compound & symmetry & functional & remark & result \\
\hline
Fe2P-type BaCl₂ & - & r2SCAN+rVV10 and r2SCAN & signs depend on the cell's orientation & piezoelectric strain coefficient (d11) -12.8 pC/N \\
La₃FeO₆ & Cmc2₁, no. 36 & r2SCAN+U and HSE06 & signs depend on the cell's orientation & piezoelectric strain coefficient (d15) 4.5 pC/N; piezoelectric strain coefficient (d24) 1.2 pC/N; piezoelectric strain coefficient (d31) -0.6 pC/N; piezoelectric strain coefficient (d32) -2.0 pC/N; piezoelectric strain coefficient (d33) 1.0 pC/N \\
CrZrNbO6 & P42nm & r2SCAN+U and HSE06 & signs depend on the cell's orientation & piezoelectric strain coefficient (d15) -3.9 pC/N; piezoelectric strain coefficient (d31) -1.1 pC/N; piezoelectric strain coefficient (d33) -0.1 pC/N \\
ordered CdTe₀.₅Se₀.₅ & P4̄m2, no. 115 & r2SCAN+rVV10 and r2SCAN & signs depend on the cell's orientation & piezoelectric strain coefficient (d15) 7.4 pC/N; piezoelectric strain coefficient (d31) 3.4 pC/N \\
ZnIn₃AsSe₄ & P1, no. 1 & r2SCAN+rVV10 and r2SCAN & signs depend on the cell's orientation & piezoelectric strain coefficient (d31) 1.3 pC/N; piezoelectric strain coefficient (d32) 0.0 pC/N; piezoelectric strain coefficient (d33) -0.4 pC/N; piezoelectric strain coefficient (d34) 1.6 pC/N; piezoelectric strain coefficient (d35) -3.5 pC/N; piezoelectric strain coefficient (d36) 4.0 pC/N \\
Na₂BaSi₂O₆ & P2₁, no. 4 & r2SCAN meta-GGA & signs depend on the cell's orientation & piezoelectric strain coefficient (d14) 1.1 pC/N; piezoelectric strain coefficient (d16) 6.0 pC/N; piezoelectric strain coefficient (d21) 3.1 pC/N; piezoelectric strain coefficient (d22) -0.6 pC/N; piezoelectric strain coefficient (d23) -1.2 pC/N; piezoelectric strain coefficient (d25) 1.7 pC/N \\
LT-Li₆PS₅I & - & r2SCAN meta-GGA & signs depend on the cell's orientation & piezoelectric strain coefficient (d31) 2.1 pC/N; piezoelectric strain coefficient (d32) 5.5 pC/N; piezoelectric strain coefficient (d33) -8.3 pC/N; piezoelectric strain coefficient (d35) -5.5 pC/N \\
MgNiFe4O8 & R3m & r2SCAN+U and HSE06 & signs depend on the cell's orientation & piezoelectric strain coefficient (d15) -1.0 pC/N; piezoelectric strain coefficient (d22) 1.3 pC/N; piezoelectric strain coefficient (d31) -0.8 pC/N; piezoelectric strain coefficient (d33) 1.9 pC/N \\
BaCaMgSbAs & Cmc2₁, no. 36 & r2SCAN+rVV10 and r2SCAN & signs depend on the cell's orientation & piezoelectric strain coefficient (d15) 5.7 pC/N; piezoelectric strain coefficient (d24) 9.8 pC/N; piezoelectric strain coefficient (d31) -1.6 pC/N; piezoelectric strain coefficient (d32) 3.8 pC/N; piezoelectric strain coefficient (d33) -0.7 pC/N \\
HgZnSeS & R3m, no. 160 & r2SCAN+rVV10 and r2SCAN & signs depend on the cell's orientation & piezoelectric strain coefficient (d15) 10.7 pC/N; piezoelectric strain coefficient (d22) 6.5 pC/N; piezoelectric strain coefficient (d31) 3.4 pC/N; piezoelectric strain coefficient (d33) -6.8 pC/N \\
ScNbIr₂Sb₂ & Pmn2₁, no. 31 & r2SCAN meta-GGA & signs depend on the cell's orientation & piezoelectric strain coefficient (d15) 5.0 pC/N; piezoelectric strain coefficient (d24) -5.1 pC/N; piezoelectric strain coefficient (d31) 2.5 pC/N; piezoelectric strain coefficient (d32) -2.5 pC/N; piezoelectric strain coefficient (d33) 0.4 pC/N \\
IrNb₃(PO₄)₆ & R3, no. 146 & r2SCAN meta-GGA & signs depend on the cell's orientation & piezoelectric strain coefficient (d11) 0.1 pC/N; piezoelectric strain coefficient (d14) 1.1 pC/N; piezoelectric strain coefficient (d15) 1.9 pC/N; piezoelectric strain coefficient (d22) 0.9 pC/N; piezoelectric strain coefficient (d31) 1.6 pC/N; piezoelectric strain coefficient (d33) -1.8 pC/N \\
BaZrGe2O7 & C2 & r2SCAN meta-GGA & signs depend on the cell's orientation & piezoelectric strain coefficient (d14) -2.6 pC/N; piezoelectric strain coefficient (d16) 12.7 pC/N; piezoelectric strain coefficient (d21) 0.3 pC/N; piezoelectric strain coefficient (d22) -2.8 pC/N; piezoelectric strain coefficient (d23) -0.8 pC/N; piezoelectric strain coefficient (d25) 1.6 pC/N \\
AgAlSeS & Cc & r2SCAN meta-GGA & signs depend on the cell's orientation & piezoelectric strain coefficient (d11) -2.0 pC/N; piezoelectric strain coefficient (d12) 0.9 pC/N; piezoelectric strain coefficient (d13) 0.5 pC/N; piezoelectric strain coefficient (d15) -13.0 pC/N; piezoelectric strain coefficient (d24) 13.7 pC/N; piezoelectric strain coefficient (d26) 4.4 pC/N \\
AgBi5S8 & F-43m & r2SCAN+rVV10 and r2SCAN & signs depend on the cell's orientation & piezoelectric strain coefficient (d14) 9.9 pC/N \\
Ga2TeSe2 & Cc & r2SCAN+rVV10 and r2SCAN & signs depend on the cell's orientation & piezoelectric strain coefficient (d11) 3.4 pC/N; piezoelectric strain coefficient (d12) 2.0 pC/N; piezoelectric strain coefficient (d13) -1.7 pC/N; piezoelectric strain coefficient (d15) 4.6 pC/N; piezoelectric strain coefficient (d24) 5.9 pC/N; piezoelectric strain coefficient (d26) 2.3 pC/N \\